MACE-MPA-0 (machine-learned potential) predicts that VMoSi (space group P-62m, No. 189) has an atomic volume of 14 A^3/atom.